Relaxed structures from a DFT study of these cases:
- an N vacancy with added 2 H near the interface of pseudomorphic Al0.25Ga0.75N on GaN(0001)
- an N vacancy near the interface of pseudomorphic Al0.25Ga0.75N on GaN(0001)

They can include metastable forms and reference structures, such as a clean host or a free molecule. Learned potentials proposed many of the starting structures, and made any amorphous part.

A periodic cell (Al20Ga140H2N159, charge +2, net moment 1 μB), relaxed in r2SCAN:
321
Lattice="12.7344 0 0 0 11.0283 0 0 0 25.7721" pbc="T T T"
N 0 1.84 0.719
N 3.184 1.839 0.673
N 6.367 1.84 0.718
N 9.551 1.837 0.669
N 1.591 4.593 0.72
N 4.777 4.593 0.718
N 7.958 4.593 0.716
N 11.145 4.593 0.717
N 0.001 7.351 0.671
N 3.184 7.352 0.718
N 6.367 7.351 0.67
N 9.551 7.354 0.713
N 1.593 10.109 0.715
N 4.775 10.109 0.715
N 7.962 10.107 0.715
N 11.14 10.107 0.715
Ga 1.598 0.922 1.335
Ga 4.77 0.922 1.335
Ga 7.966 0.92 1.333
Ga 11.136 0.921 1.333
Ga 0.001 3.676 1.348
Ga 3.184 3.67 1.338
Ga 6.368 3.676 1.347
Ga 9.551 3.668 1.332
Ga 1.586 6.435 1.336
Ga 4.782 6.435 1.334
Ga 7.956 6.436 1.331
Ga 11.146 6.436 1.332
Ga -0.001 9.185 1.332
Ga 3.184 9.191 1.34
Ga 6.369 9.184 1.331
Ga 9.551 9.189 1.346
N 1.598 0.923 3.297
N 4.775 0.923 3.297
N 7.967 0.921 3.291
N 11.142 0.922 3.292
N 0.004 3.68 3.307
N 3.187 3.676 3.303
N 6.371 3.68 3.304
N 9.555 3.674 3.291
N 1.591 6.436 3.299
N 4.783 6.435 3.295
N 7.963 6.437 3.29
N 11.145 6.437 3.29
N 0.001 9.193 3.29
N 3.186 9.196 3.293
N 6.372 9.192 3.289
N 9.554 9.192 3.301
Ga -0.001 1.837 3.913
Ga 3.187 1.84 3.927
Ga 6.375 1.837 3.912
Ga 9.554 1.841 3.925
Ga 1.597 4.598 3.924
Ga 4.78 4.598 3.922
Ga 7.968 4.601 3.915
Ga 11.141 4.601 3.915
Ga 3.189 7.359 3.907
Ga 6.377 7.357 3.917
Ga 9.554 7.355 3.921
Ga 12.731 7.358 3.916
Ga 1.593 10.109 3.914
Ga 4.781 10.109 3.913
Ga 7.963 10.112 3.92
Ga 11.145 10.113 3.922
N 3.189 1.843 5.904
N 6.381 1.839 5.873
N 9.557 1.845 5.888
N 12.733 1.839 5.876
N 1.602 4.601 5.906
N 4.784 4.601 5.899
N 7.974 4.604 5.877
N 11.144 4.604 5.878
N 3.193 7.369 5.867
N 6.383 7.361 5.875
N 9.558 7.357 5.885
N 12.729 7.364 5.875
N 1.594 10.111 5.877
N 4.785 10.109 5.875
N 7.967 10.114 5.882
N 11.146 10.117 5.886
Ga 1.582 0.915 6.49
Ga 4.798 0.914 6.487
Ga 7.969 0.92 6.509
Ga 11.144 0.922 6.513
Ga 3.198 3.68 6.505
Ga 6.394 3.674 6.484
Ga 9.559 3.681 6.51
Ga 12.724 3.674 6.482
Ga 7.969 6.439 6.508
Ga 11.145 6.439 6.509
Ga 1.597 6.467 6.472
Ga 4.786 6.459 6.48
Ga 0 9.199 6.507
Ga 3.19 9.204 6.503
Ga 6.378 9.197 6.505
Ga 9.556 9.194 6.512
N 4.806 0.909 8.449
N 6.411 3.67 8.447
N 1.596 6.492 8.43
N 4.791 6.476 8.441
N 1.571 0.912 8.458
N 7.969 0.923 8.473
N 11.149 0.929 8.482
N 9.566 3.68 8.479
N 12.722 3.676 8.454
N 7.97 6.438 8.473
N 11.15 6.434 8.479
N 3.19 9.212 8.471
N 6.381 9.2 8.468
N 9.558 9.194 8.478
N 12.733 9.203 8.471
N 3.205 3.682 8.554
Ga 3.192 1.75 9.012
Ga 1.541 4.667 8.955
Ga 4.878 4.657 9.001
Ga 6.383 1.838 9.098
Ga 9.554 1.842 9.105
Ga 12.733 1.845 9.099
Ga 7.986 4.605 9.103
Ga 11.141 4.602 9.102
Ga 3.198 7.376 9.087
Ga 6.391 7.373 9.1
Ga 9.558 7.358 9.107
Ga 12.728 7.375 9.096
Ga 1.587 10.106 9.106
Ga 4.794 10.106 9.102
Ga 7.969 10.116 9.105
Ga 11.144 10.117 9.106
Ga 3.208 3.7 10.937
N 1.609 4.679 10.94
N 3.184 1.817 11.012
N 4.834 4.633 10.998
N 3.203 7.373 11.049
N 6.367 1.842 11.061
N 9.551 1.84 11.066
N 0.007 1.873 11.098
N 7.976 4.599 11.065
N 11.172 4.588 11.1
N 9.564 7.346 11.071
N 0.003 7.364 11.058
N 6.377 7.359 11.058
N 1.589 10.132 11.073
N 4.785 10.126 11.063
N 7.962 10.113 11.066
N 11.149 10.122 11.068
Ga 0.086 3.729 11.606
Ga 1.589 0.936 11.714
Ga 4.785 0.927 11.707
Ga 7.959 0.917 11.706
Ga 11.132 0.924 11.705
Ga 6.385 3.674 11.688
Ga 9.555 3.668 11.704
Ga 7.964 6.437 11.704
Ga 11.154 6.437 11.707
Ga 1.611 6.485 11.677
Ga 4.786 6.455 11.697
Ga 3.192 9.212 11.688
Ga 6.373 9.195 11.704
Ga 9.553 9.19 11.69
Ga 12.732 9.2 11.705
H 3.339 3.546 12.875
N 6.352 3.668 13.635
N 1.576 6.484 13.636
N 3.177 9.204 13.638
N 9.538 9.163 13.639
N 4.719 0.935 13.667
N 7.966 0.924 13.666
N 11.069 0.894 13.666
N 1.584 0.965 13.681
N 9.506 3.616 13.664
N 4.807 6.45 13.659
N 7.922 6.439 13.666
N 11.185 6.396 13.675
N 12.721 9.141 13.666
N 6.359 9.151 13.663
N 3.226 3.617 13.877
H 12.216 3.359 14.003
Ga 1.621 4.657 14.236
Ga 6.35 1.829 14.297
Al 9.517 1.814 14.287
Ga 7.927 4.59 14.296
Ga 9.535 7.338 14.296
Al 12.73 7.341 14.279
Ga 3.203 7.373 14.294
Al 6.37 7.356 14.276
Ga 1.577 10.086 14.297
Ga 4.777 10.104 14.294
Ga 7.949 10.097 14.292
Ga 11.116 10.065 14.298
Ga 12.659 1.691 14.376
Al 3.171 1.768 14.356
Ga 4.845 4.634 14.354
Ga 10.988 4.601 14.368
N 3.169 1.808 16.215
N 9.537 1.825 16.173
N 6.352 1.866 16.246
N 1.525 4.555 16.18
N 7.913 4.564 16.245
N 6.359 7.342 16.165
N 12.724 7.339 16.163
N 3.175 7.375 16.239
N 9.543 7.373 16.242
N 1.611 10.079 16.242
N 4.736 10.08 16.243
N 7.981 10.08 16.242
N 11.1 10.075 16.246
N 12.719 1.844 16.278
N 4.802 4.576 16.277
N 11.149 4.567 16.27
Ga 1.572 6.427 16.849
Ga 1.591 0.893 16.897
Ga 4.77 0.902 16.882
Ga 7.948 0.907 16.863
Ga 11.101 0.896 16.886
Ga 9.518 3.645 16.884
Ga 3.168 3.655 16.858
Al 6.359 3.662 16.875
Al 12.716 3.66 16.856
Ga 4.777 6.44 16.877
Ga 7.941 6.426 16.863
Ga 11.139 6.441 16.874
Al 3.176 9.18 16.856
Ga 6.36 9.172 16.86
Al 9.536 9.176 16.857
Ga 12.723 9.17 16.863
N 12.727 3.666 18.733
N 3.174 9.18 18.739
N 9.542 9.179 18.74
N 1.613 0.924 18.828
N 4.736 0.927 18.821
N 7.982 0.928 18.81
N 11.097 0.925 18.821
N 3.168 3.632 18.8
N 9.539 3.626 18.819
N 6.359 3.664 18.752
N 1.55 6.436 18.794
N 4.8 6.447 18.816
N 7.917 6.442 18.809
N 11.168 6.443 18.812
N 6.359 9.143 18.808
N 12.726 9.14 18.808
Al 3.176 1.829 19.424
Ga 6.361 1.834 19.434
Al 9.537 1.826 19.431
Ga 12.723 1.836 19.431
Ga 1.575 4.582 19.427
Ga 4.771 4.584 19.424
Ga 7.942 4.585 19.433
Ga 11.14 4.582 19.426
Ga 3.174 7.35 19.423
Al 6.361 7.345 19.425
Al 12.729 7.341 19.42
Ga 9.541 7.35 19.427
Ga 1.589 10.09 19.433
Ga 4.762 10.093 19.428
Ga 7.956 10.095 19.425
Ga 11.127 10.09 19.429
N 3.178 1.833 21.305
N 9.544 1.83 21.31
N 6.362 7.346 21.306
N 12.731 7.344 21.301
N 6.362 1.869 21.379
N 12.727 1.87 21.376
N 1.552 4.569 21.373
N 4.801 4.569 21.372
N 7.92 4.57 21.378
N 11.17 4.569 21.373
N 3.176 7.383 21.372
N 9.546 7.383 21.374
N 1.619 10.082 21.378
N 4.736 10.082 21.376
N 7.986 10.083 21.373
N 11.105 10.082 21.376
Ga 1.593 0.917 21.984
Ga 4.762 0.916 21.984
Ga 7.959 0.915 21.987
Ga 11.13 0.915 21.985
Ga 3.178 3.663 21.985
Al 6.36 3.67 21.985
Ga 9.545 3.662 21.985
Al 12.728 3.67 21.986
Ga 1.58 6.43 21.985
Ga 4.776 6.431 21.982
Ga 7.947 6.431 21.985
Ga 11.145 6.43 21.982
Al 3.178 9.182 21.985
Ga 6.362 9.176 21.984
Al 9.545 9.183 21.983
Ga 12.729 9.174 21.985
N 1.624 0.936 23.935
N 4.737 0.936 23.936
N 7.99 0.935 23.937
N 11.106 0.935 23.935
N 3.18 3.633 23.936
N 9.548 3.633 23.935
N 6.363 3.672 23.873
N 12.732 3.672 23.873
N 1.554 6.448 23.935
N 4.807 6.449 23.934
N 7.921 6.449 23.935
N 11.175 6.449 23.933
N 6.364 9.146 23.935
N 12.731 9.145 23.935
N 3.18 9.185 23.873
N 9.548 9.186 23.87
Al 3.181 1.835 24.546
Ga 6.364 1.839 24.538
Al 9.549 1.834 24.545
Ga 12.732 1.839 24.538
Ga 1.585 4.589 24.539
Ga 4.776 4.59 24.538
Ga 7.952 4.589 24.536
Ga 11.144 4.59 24.537
Al 6.364 7.349 24.544
Al 12.732 7.348 24.546
Ga 3.181 7.352 24.537
Ga 9.549 7.353 24.535
Ga 1.593 10.104 24.535
Ga 4.769 10.104 24.536
Ga 7.961 10.103 24.536
Ga 11.136 10.103 24.536

A periodic cell (Al20Ga140H2N159, charge +1), relaxed in r2SCAN:
321
Lattice="12.7344 0 0 0 11.0283 0 0 0 25.7721" pbc="T T T"
N 3.182 1.837 0.671
N 6.365 1.838 0.716
N 9.549 1.837 0.671
N 12.732 1.838 0.717
N 1.588 4.592 0.717
N 4.775 4.592 0.717
N 7.955 4.592 0.717
N 11.142 4.592 0.717
N 12.732 7.35 0.671
N 3.182 7.352 0.717
N 6.365 7.35 0.672
N 9.549 7.352 0.717
N 1.592 10.106 0.717
N 4.772 10.107 0.716
N 7.958 10.107 0.716
N 11.139 10.106 0.717
Ga 1.595 0.92 1.339
Ga 4.769 0.92 1.339
Ga 7.961 0.92 1.339
Ga 11.135 0.92 1.339
Ga 3.182 3.668 1.34
Ga 9.548 3.668 1.34
Ga 1.585 6.434 1.34
Ga 4.779 6.434 1.341
Ga 7.952 6.434 1.341
Ga 11.146 6.434 1.34
Ga 6.365 9.182 1.34
Ga 12.732 9.181 1.338
Ga 6.365 3.674 1.352
Ga 12.732 3.674 1.352
Ga 3.183 9.187 1.351
Ga 9.548 9.187 1.351
N 1.592 0.913 3.297
N 4.773 0.913 3.295
N 7.957 0.913 3.295
N 11.138 0.913 3.296
N 3.182 3.669 3.296
N 6.365 3.67 3.304
N 9.548 3.668 3.296
N 12.732 3.669 3.305
N 1.588 6.427 3.297
N 4.776 6.427 3.298
N 7.954 6.427 3.297
N 11.142 6.427 3.297
N 3.183 9.182 3.302
N 6.365 9.181 3.296
N 9.547 9.182 3.302
N 12.732 9.179 3.294
Ga 3.184 1.832 3.929
Ga 6.365 1.831 3.93
Ga 9.546 1.832 3.929
Ga 12.732 1.829 3.927
Ga 1.591 4.588 3.93
Ga 4.773 4.589 3.931
Ga 7.957 4.589 3.931
Ga 11.139 4.588 3.93
Ga 3.182 7.343 3.93
Ga 6.365 7.345 3.934
Ga 9.548 7.343 3.93
Ga 12.732 7.343 3.933
Ga 1.59 10.099 3.924
Ga 4.775 10.103 3.929
Ga 7.955 10.103 3.929
Ga 11.14 10.099 3.924
N 3.186 1.83 5.885
N 6.365 1.828 5.889
N 9.544 1.829 5.885
N 12.732 1.823 5.888
N 1.59 4.583 5.891
N 4.774 4.584 5.891
N 7.957 4.584 5.891
N 11.14 4.583 5.891
N 3.182 7.338 5.889
N 6.365 7.341 5.891
N 9.548 7.338 5.889
N 12.732 7.337 5.891
N 1.591 10.091 5.88
N 4.774 10.099 5.887
N 7.956 10.099 5.887
N 11.139 10.091 5.88
Ga 1.599 0.9 6.5
Ga 4.775 0.908 6.518
Ga 7.955 0.908 6.518
Ga 11.132 0.9 6.5
Ga 3.183 3.665 6.519
Ga 6.365 3.665 6.523
Ga 9.547 3.665 6.519
Ga 12.732 3.663 6.513
Ga 1.591 6.421 6.52
Ga 4.774 6.421 6.522
Ga 7.956 6.421 6.522
Ga 11.139 6.421 6.52
Ga 3.184 9.176 6.516
Ga 6.365 9.18 6.52
Ga 9.546 9.176 6.516
Ga 12.732 9.177 6.513
N 1.608 0.889 8.453
N 4.775 0.907 8.477
N 7.955 0.907 8.477
N 11.122 0.889 8.453
N 3.181 3.664 8.483
N 6.365 3.664 8.486
N 9.549 3.664 8.483
N 12.732 3.651 8.486
N 1.59 6.415 8.484
N 4.775 6.417 8.481
N 7.955 6.417 8.481
N 11.14 6.415 8.484
N 3.187 9.17 8.476
N 6.365 9.178 8.478
N 9.543 9.17 8.476
N 12.732 9.172 8.472
Ga 12.732 1.779 9.037
Ga 3.184 1.823 9.102
Ga 6.365 1.824 9.111
Ga 9.546 1.823 9.102
Ga 1.592 4.58 9.101
Ga 4.773 4.583 9.116
Ga 7.957 4.583 9.116
Ga 11.138 4.58 9.1
Ga 3.186 7.335 9.109
Ga 6.365 7.341 9.11
Ga 9.544 7.335 9.109
Ga 12.732 7.338 9.108
Ga 1.594 10.085 9.098
Ga 4.776 10.098 9.108
Ga 7.954 10.098 9.108
Ga 11.137 10.085 9.098
N 12.732 1.729 10.974
N 3.179 1.83 11.065
N 6.365 1.828 11.071
N 9.551 1.83 11.065
N 1.57 4.569 11.097
N 4.763 4.583 11.082
N 7.967 4.583 11.082
N 11.16 4.57 11.096
N 3.182 7.328 11.069
N 6.365 7.343 11.069
N 9.549 7.328 11.069
N 12.732 7.336 11.067
N 1.594 10.077 11.057
N 4.777 10.104 11.068
N 7.954 10.103 11.068
N 11.136 10.076 11.057
Ga 12.731 3.556 11.523
Ga 1.604 0.879 11.675
Ga 4.773 0.913 11.706
Ga 7.957 0.913 11.706
Ga 11.126 0.879 11.675
Ga 3.174 3.662 11.713
Ga 6.365 3.666 11.695
Ga 9.556 3.662 11.713
Ga 1.585 6.429 11.708
Ga 4.777 6.425 11.709
Ga 7.953 6.425 11.709
Ga 11.145 6.429 11.707
Ga 3.19 9.173 11.688
Ga 6.365 9.183 11.707
Ga 9.54 9.173 11.688
Ga 12.732 9.176 11.699
H 12.725 2.966 13.139
N 1.646 0.899 13.645
N 11.083 0.898 13.645
N 6.365 3.683 13.647
N 3.202 9.205 13.637
N 9.528 9.203 13.637
N 4.739 0.961 13.668
N 7.991 0.96 13.668
N 3.121 3.662 13.684
N 9.609 3.662 13.684
N 1.583 6.522 13.668
N 4.808 6.454 13.672
N 7.923 6.453 13.672
N 11.149 6.522 13.668
N 6.365 9.165 13.67
N 12.732 9.167 13.664
Ga 12.731 1.674 14.243
H 0 4.491 14.183
Al 3.173 1.845 14.279
Ga 6.365 1.848 14.292
Al 9.557 1.845 14.279
Ga 4.777 4.606 14.295
Ga 7.953 4.605 14.295
Ga 3.216 7.392 14.295
Al 6.365 7.363 14.278
Ga 9.515 7.391 14.295
Al 12.733 7.384 14.283
Ga 1.607 10.084 14.287
Ga 4.781 10.131 14.287
Ga 7.949 10.131 14.287
Ga 11.123 10.082 14.287
Ga 1.674 4.749 14.388
Ga 11.057 4.748 14.388
N 3.182 1.855 16.167
N 6.365 1.888 16.245
N 9.549 1.855 16.167
N 12.732 1.918 16.169
N 4.805 4.59 16.245
N 7.925 4.589 16.245
N 3.187 7.409 16.249
N 6.365 7.365 16.17
N 9.544 7.409 16.249
N 12.733 7.367 16.174
N 1.621 10.108 16.24
N 4.744 10.108 16.241
N 7.986 10.108 16.241
N 11.11 10.107 16.24
N 1.584 4.611 16.297
N 11.147 4.61 16.297
Ga 1.6 0.943 16.842
Ga 11.13 0.942 16.842
Al 12.733 3.707 16.844
Ga 4.77 0.934 16.855
Ga 7.96 0.934 16.855
Ga 3.2 3.675 16.878
Al 6.365 3.688 16.852
Ga 9.531 3.675 16.878
Ga 1.589 6.481 16.888
Ga 4.783 6.452 16.86
Ga 7.948 6.451 16.86
Ga 11.142 6.481 16.888
Al 3.187 9.211 16.854
Ga 6.365 9.197 16.854
Al 9.543 9.211 16.854
Ga 12.732 9.203 16.858
N 6.365 3.689 18.739
N 12.732 3.686 18.729
N 3.181 9.205 18.74
N 9.549 9.205 18.74
N 1.617 0.955 18.791
N 4.74 0.95 18.806
N 7.991 0.95 18.806
N 11.113 0.955 18.791
N 3.185 3.648 18.82
N 9.545 3.648 18.819
N 1.557 6.471 18.826
N 4.806 6.464 18.81
N 7.924 6.463 18.81
N 11.174 6.471 18.826
N 6.365 9.163 18.806
N 12.732 9.166 18.807
Al 3.182 1.847 19.417
Al 9.549 1.847 19.417
Ga 6.365 1.857 19.419
Ga 12.732 1.859 19.419
Ga 1.584 4.603 19.42
Ga 4.783 4.604 19.426
Ga 7.948 4.604 19.426
Ga 11.146 4.603 19.42
Ga 3.187 7.375 19.427
Al 6.365 7.364 19.418
Ga 9.544 7.375 19.427
Al 12.733 7.371 19.431
Ga 1.595 10.121 19.416
Ga 4.769 10.118 19.419
Ga 7.961 10.118 19.419
Ga 11.135 10.121 19.416
N 3.18 1.844 21.301
N 9.551 1.844 21.301
N 6.365 7.36 21.303
N 12.732 7.363 21.311
N 6.365 1.884 21.371
N 12.733 1.884 21.369
N 1.556 4.584 21.371
N 4.807 4.584 21.376
N 7.924 4.584 21.376
N 11.175 4.584 21.371
N 3.183 7.399 21.377
N 9.547 7.399 21.376
N 1.623 10.101 21.369
N 4.741 10.098 21.371
N 7.99 10.098 21.371
N 11.108 10.101 21.368
Ga 1.596 0.931 21.982
Ga 4.767 0.93 21.98
Ga 7.964 0.93 21.98
Ga 11.134 0.93 21.982
Ga 3.181 3.675 21.98
Al 6.365 3.683 21.983
Ga 9.549 3.675 21.98
Al 12.732 3.684 21.982
Ga 1.584 6.445 21.983
Ga 4.781 6.445 21.984
Ga 7.949 6.445 21.984
Ga 11.146 6.445 21.983
Al 3.182 9.2 21.981
Ga 6.365 9.19 21.981
Al 9.549 9.199 21.981
Ga 12.732 9.194 21.982
N 1.624 0.943 23.933
N 4.739 0.942 23.933
N 7.992 0.943 23.933
N 11.106 0.943 23.933
N 3.181 3.639 23.933
N 9.549 3.639 23.933
N 6.365 3.679 23.872
N 12.732 3.679 23.87
N 1.555 6.456 23.934
N 4.809 6.457 23.935
N 7.922 6.456 23.935
N 11.175 6.456 23.934
N 3.181 9.194 23.87
N 6.365 9.153 23.933
N 9.549 9.194 23.87
N 12.732 9.154 23.934
Al 3.182 1.841 24.546
Ga 6.365 1.845 24.538
Al 9.549 1.841 24.546
Ga 12.732 1.846 24.539
Ga 1.586 4.595 24.538
Ga 4.777 4.595 24.538
Ga 7.953 4.595 24.538
Ga 11.144 4.595 24.538
Ga 3.182 7.36 24.538
Al 6.365 7.355 24.548
Ga 9.549 7.36 24.538
Al 12.732 7.354 24.546
Ga 1.594 10.11 24.539
Ga 4.77 10.11 24.537
Ga 7.961 10.11 24.537
Ga 11.136 10.11 24.538

A periodic cell (Al20Ga140H2N159, charge +1), relaxed in r2SCAN:
321
Lattice="12.7344 0 0 0 11.0283 0 0 0 25.7721" pbc="T T T"
N 3.182 1.837 0.673
N 6.365 1.839 0.717
N 9.548 1.837 0.673
N 12.732 1.838 0.719
N 1.588 4.592 0.718
N 4.776 4.593 0.717
N 7.954 4.593 0.717
N 11.142 4.592 0.718
N 12.732 7.349 0.673
N 3.183 7.352 0.717
N 6.365 7.351 0.671
N 9.548 7.352 0.717
N 1.592 10.106 0.719
N 4.773 10.106 0.716
N 7.958 10.106 0.716
N 11.138 10.106 0.719
Ga 1.596 0.92 1.339
Ga 4.769 0.919 1.339
Ga 7.961 0.919 1.339
Ga 11.134 0.92 1.339
Ga 3.183 3.669 1.339
Ga 9.548 3.669 1.339
Ga 1.585 6.434 1.34
Ga 4.779 6.434 1.341
Ga 7.951 6.434 1.341
Ga 11.145 6.434 1.34
Ga 6.365 9.181 1.34
Ga 12.732 9.181 1.338
Ga 6.365 3.674 1.352
Ga 12.732 3.674 1.352
Ga 3.183 9.187 1.351
Ga 9.547 9.187 1.351
N 1.593 0.912 3.295
N 4.773 0.912 3.293
N 7.957 0.912 3.293
N 11.137 0.912 3.295
N 3.183 3.668 3.294
N 6.365 3.669 3.302
N 9.547 3.668 3.294
N 12.732 3.669 3.303
N 1.589 6.426 3.295
N 4.776 6.427 3.296
N 7.954 6.427 3.296
N 11.141 6.426 3.295
N 3.184 9.181 3.3
N 6.365 9.18 3.294
N 9.546 9.181 3.3
N 12.732 9.178 3.292
Ga 3.185 1.832 3.926
Ga 6.365 1.831 3.926
Ga 9.546 1.832 3.926
Ga 12.732 1.828 3.924
Ga 1.591 4.588 3.926
Ga 4.774 4.589 3.929
Ga 7.956 4.589 3.929
Ga 11.139 4.588 3.926
Ga 3.183 7.341 3.927
Ga 6.365 7.345 3.933
Ga 9.547 7.341 3.927
Ga 12.732 7.341 3.928
Ga 1.591 10.098 3.92
Ga 4.776 10.102 3.925
Ga 7.955 10.102 3.925
Ga 11.14 10.098 3.92
N 3.188 1.829 5.88
N 6.365 1.829 5.883
N 9.543 1.829 5.88
N 12.732 1.82 5.883
N 1.59 4.582 5.884
N 4.775 4.584 5.886
N 7.955 4.584 5.886
N 11.14 4.582 5.884
N 3.183 7.335 5.884
N 6.365 7.34 5.889
N 9.547 7.335 5.884
N 12.732 7.334 5.884
N 1.593 10.089 5.875
N 4.776 10.097 5.881
N 7.955 10.097 5.881
N 11.138 10.089 5.875
Ga 1.6 0.898 6.492
Ga 4.778 0.905 6.51
Ga 7.953 0.905 6.51
Ga 11.13 0.898 6.492
Ga 3.184 3.667 6.511
Ga 6.365 3.665 6.52
Ga 9.547 3.667 6.511
Ga 12.732 3.662 6.506
Ga 1.591 6.419 6.516
Ga 4.775 6.42 6.52
Ga 7.955 6.42 6.52
Ga 11.139 6.419 6.515
Ga 3.187 9.173 6.508
Ga 6.365 9.178 6.517
Ga 9.543 9.173 6.508
Ga 12.732 9.173 6.501
N 1.612 0.886 8.446
N 11.118 0.886 8.446
N 4.78 0.903 8.467
N 7.95 0.903 8.467
N 12.732 3.647 8.472
N 3.181 3.667 8.472
N 6.365 3.663 8.483
N 9.548 3.667 8.472
N 1.59 6.413 8.477
N 4.776 6.415 8.479
N 7.954 6.415 8.478
N 11.14 6.413 8.477
N 3.192 9.165 8.466
N 6.365 9.175 8.476
N 9.537 9.164 8.466
N 12.732 9.165 8.457
Ga 12.732 1.779 9.022
Ga 3.193 1.828 9.078
Ga 6.365 1.823 9.106
Ga 9.537 1.828 9.078
Ga 1.587 4.576 9.098
Ga 4.772 4.582 9.113
Ga 7.958 4.582 9.113
Ga 11.143 4.576 9.097
Ga 3.186 7.331 9.106
Ga 6.365 7.34 9.109
Ga 9.544 7.331 9.106
Ga 12.732 7.333 9.102
Ga 1.595 10.073 9.073
Ga 4.776 10.096 9.104
Ga 7.954 10.096 9.104
Ga 11.135 10.073 9.073
N 12.732 1.694 10.96
N 3.2 1.838 11.037
N 9.53 1.838 11.037
N 1.602 10.046 11.031
N 11.129 10.046 11.031
N 6.365 1.829 11.067
N 1.571 4.573 11.076
N 4.763 4.582 11.079
N 7.967 4.582 11.079
N 11.159 4.573 11.075
N 3.185 7.324 11.067
N 6.365 7.343 11.068
N 9.546 7.324 11.067
N 12.732 7.333 11.062
N 4.776 10.104 11.066
N 7.955 10.104 11.066
Ga 1.658 0.842 11.592
Ga 11.071 0.842 11.592
Ga 12.731 3.578 11.61
Ga 4.779 0.915 11.703
Ga 7.951 0.914 11.703
Ga 3.166 3.668 11.707
Ga 6.365 3.667 11.694
Ga 9.564 3.667 11.706
Ga 1.586 6.423 11.701
Ga 4.778 6.423 11.708
Ga 7.952 6.422 11.708
Ga 11.144 6.423 11.7
Ga 3.196 9.163 11.69
Ga 6.365 9.183 11.705
Ga 9.534 9.163 11.69
Ga 12.732 9.169 11.691
Ga 12.73 1.991 13.422
N 1.626 0.932 13.593
N 11.102 0.93 13.593
N 6.365 3.691 13.646
N 3.183 9.222 13.64
N 9.546 9.22 13.64
N 4.732 0.969 13.666
N 7.997 0.969 13.666
N 3.123 3.671 13.682
N 9.607 3.671 13.682
N 1.577 6.515 13.665
N 4.804 6.463 13.672
N 7.925 6.463 13.673
N 11.154 6.514 13.665
N 6.365 9.174 13.669
N 12.732 9.174 13.656
H 0 4.469 14.236
Al 3.152 1.853 14.267
Ga 6.365 1.853 14.288
Al 9.578 1.853 14.266
Ga 4.774 4.612 14.293
Ga 7.955 4.611 14.293
Ga 3.205 7.401 14.29
Al 6.365 7.369 14.276
Ga 9.525 7.4 14.29
Al 12.733 7.387 14.279
Ga 1.578 10.134 14.275
Ga 4.774 10.137 14.283
Ga 7.956 10.136 14.283
Ga 11.151 10.133 14.275
Ga 1.663 4.74 14.392
Ga 11.068 4.738 14.39
H 0 1.796 15.42
N 3.172 1.854 16.165
N 6.365 1.891 16.242
N 9.558 1.854 16.165
N 4.803 4.591 16.245
N 7.927 4.59 16.245
N 3.185 7.411 16.246
N 6.365 7.367 16.169
N 9.545 7.411 16.246
N 12.732 7.373 16.175
N 1.619 10.117 16.237
N 4.743 10.111 16.24
N 7.987 10.111 16.24
N 11.11 10.116 16.237
N 1.583 4.61 16.31
N 11.148 4.61 16.309
N 12.732 1.907 16.429
Al 3.186 9.212 16.848
Al 9.544 9.212 16.848
Ga 1.641 0.917 16.904
Ga 4.771 0.938 16.851
Ga 7.959 0.938 16.851
Ga 11.089 0.916 16.903
Ga 3.2 3.675 16.884
Al 6.365 3.691 16.851
Ga 9.531 3.675 16.883
Al 12.732 3.755 16.912
Ga 1.591 6.488 16.889
Ga 4.782 6.454 16.858
Ga 7.948 6.453 16.857
Ga 11.14 6.487 16.888
Ga 6.365 9.2 16.851
Ga 12.732 9.209 16.858
N 6.365 3.691 18.739
N 3.18 9.207 18.737
N 9.549 9.207 18.737
N 11.101 0.95 18.837
N 1.628 0.95 18.837
N 4.739 0.953 18.805
N 7.99 0.954 18.805
N 3.185 3.648 18.827
N 9.545 3.648 18.827
N 12.732 3.7 18.778
N 1.558 6.475 18.829
N 4.806 6.465 18.809
N 7.924 6.465 18.809
N 11.172 6.475 18.829
N 6.365 9.166 18.805
N 12.732 9.17 18.811
Al 3.189 1.85 19.438
Ga 6.365 1.858 19.419
Al 9.541 1.85 19.437
Ga 12.732 1.859 19.441
Ga 1.593 4.612 19.441
Ga 4.784 4.607 19.427
Ga 7.946 4.606 19.427
Ga 11.137 4.612 19.44
Ga 3.188 7.379 19.428
Al 6.365 7.367 19.416
Ga 9.541 7.379 19.428
Al 12.732 7.373 19.434
Ga 1.597 10.113 19.435
Ga 4.769 10.12 19.418
Ga 7.961 10.121 19.418
Ga 11.132 10.113 19.435
N 3.184 1.847 21.316
N 9.546 1.847 21.316
N 6.365 7.362 21.301
N 12.732 7.364 21.314
N 6.365 1.885 21.372
N 12.732 1.885 21.386
N 1.559 4.587 21.386
N 4.808 4.586 21.377
N 7.922 4.586 21.377
N 11.17 4.588 21.386
N 3.184 7.401 21.378
N 9.546 7.401 21.378
N 1.623 10.098 21.382
N 4.74 10.1 21.371
N 7.989 10.1 21.371
N 11.107 10.097 21.382
Ga 1.598 0.931 21.99
Ga 4.77 0.93 21.986
Ga 7.96 0.93 21.986
Ga 11.132 0.93 21.99
Ga 3.185 3.678 21.99
Al 6.365 3.684 21.985
Ga 9.545 3.678 21.99
Al 12.732 3.687 21.99
Ga 1.585 6.449 21.989
Ga 4.782 6.447 21.984
Ga 7.948 6.447 21.984
Ga 11.145 6.449 21.989
Al 3.184 9.199 21.987
Ga 6.365 9.191 21.98
Al 9.546 9.199 21.987
Ga 12.732 9.192 21.993
N 1.625 0.943 23.94
N 4.74 0.942 23.936
N 7.99 0.942 23.936
N 11.105 0.943 23.94
N 3.182 3.64 23.939
N 9.547 3.64 23.939
N 6.365 3.679 23.873
N 12.732 3.681 23.877
N 1.556 6.458 23.939
N 4.809 6.457 23.935
N 7.921 6.457 23.935
N 11.174 6.458 23.939
N 3.182 9.194 23.874
N 6.365 9.153 23.932
N 9.547 9.194 23.874
N 12.732 9.154 23.941
Al 3.183 1.841 24.549
Ga 6.365 1.846 24.541
Al 9.547 1.841 24.549
Ga 12.732 1.846 24.542
Ga 1.586 4.597 24.541
Ga 4.778 4.597 24.541
Ga 7.952 4.597 24.541
Ga 11.144 4.597 24.541
Ga 3.183 7.36 24.541
Al 6.365 7.356 24.547
Ga 9.547 7.36 24.541
Ga 1.595 10.11 24.542
Ga 4.771 10.11 24.54
Ga 7.959 10.11 24.54
Ga 11.135 10.11 24.542
Al 12.732 7.355 24.55
